Calculated properties

MgZn5O6 in #8, +3.6% strain along [001], no Poisson relaxation by MACE-MPA-0 (machine-learned potential) -> energy relative to the unstrained structure 8.476 meV/atom, longitudinal stress in uniaxial tension (+) or compression (−) 5.963 GPa
LiBaF3 in Pm-3m, +3% shear strain between [110] and [001] by MACE-MPA-0+D3(BJ) (machine-learned potential) -> energy relative to the unstrained structure 1.807 meV/atom, stress in shear 1.499 GPa
LiSr4Mg in #97, biaxially strained by +3% in the (100) plane, cell otherwise fixed by MACE-MPA-0 (machine-learned potential) -> energy relative to the unstrained structure 7.623 meV/atom, average of the two in-plane principal stresses (tension taken as positive) 0.876 GPa
Ba2Al4AsP3 in P21, -0.5% uniaxial strain along [100] by PET-OMat-S (machine-learned potential) -> energy relative to the unstrained structure 0.132 meV/atom, longitudinal stress in uniaxial tension (+) or compression (−) -0.325 GPa
La2NiO4 in #69, +4.5% shear, axes [110] and [001] by PET-OMat-S (machine-learned potential) -> energy relative to the unstrained structure 5.613 meV/atom, stress in shear 2.961 GPa
Mn3CuAs2 in #99, under uniaxial strain of +2.4% in the [110] direction by PET-OMat-S (machine-learned potential) -> energy relative to the unstrained structure 3.866 meV/atom, longitudinal stress in uniaxial tension (+) or compression (−) 3.586 GPa
MnFe2CoNi8 in Pmm2, -1.2% uniaxial strain along [010] by MEAM (force field) -> energy relative to the unstrained structure 0.872 meV/atom, longitudinal stress in uniaxial tension (+) or compression (−) -2.061 GPa
BiSbSeTe2 in P21/m, -1.2% uniaxial strain along [100] by PBE+D3(BJ) -> energy relative to the unstrained structure 0.771 meV/atom, longitudinal stress in uniaxial tension (+) or compression (−) -0.651 GPa
Sn5SiGe6 in #156, (11-20) biaxial strain, ε = -3% by LDA (remark: doubtful) -> energy relative to the unstrained structure 19.23 meV/atom
Y3Sc2Al2N7 in R3m, -1% biaxial strain in the (0001) plane by PET-OMat-S (machine-learned potential) -> energy relative to the unstrained structure 3.203 meV/atom, average of the two in-plane principal stresses (tension taken as positive) -4.342 GPa
Cs2TeSe2 in #36, +1.6% strain along [010], no Poisson relaxation by PET-OMAD-S (machine-learned potential) -> energy relative to the unstrained structure 0.833 meV/atom, longitudinal stress in uniaxial tension (+) or compression (−) 0.465 GPa
PbRu3O8 in #12, under uniaxial strain of -3% in the [001] direction by GFN1-xTB (tight binding) -> energy relative to the unstrained structure 3.387 meV/atom, longitudinal stress in uniaxial tension (+) or compression (−) -2.423 GPa
HfNb2N3 in #139, (110) biaxial strain, ε = +1.5% by MACE-MPA-0 (machine-learned potential) -> energy relative to the unstrained structure 9.099 meV/atom, average of the two in-plane principal stresses (tension taken as positive) 8.160 GPa
In2GaPAs2 in #8, (001) biaxial strain, ε = +1% by GGA-PBEsol -> energy relative to the unstrained structure 1.650 meV/atom, average of the two in-plane principal stresses (tension taken as positive) 1.026 GPa
Al4P2BiSb in #25, under uniaxial strain of -2.4% in the [010] direction by MACE-MPA-0 (machine-learned potential) -> energy relative to the unstrained structure 3.100 meV/atom, longitudinal stress in uniaxial tension (+) or compression (−) -1.608 GPa
CuInPI in #24, biaxially strained by +3% in the (100) plane, cell otherwise fixed by GGA-PBEsol -> energy relative to the unstrained structure 12.69 meV/atom, average of the two in-plane principal stresses (tension taken as positive) 2.481 GPa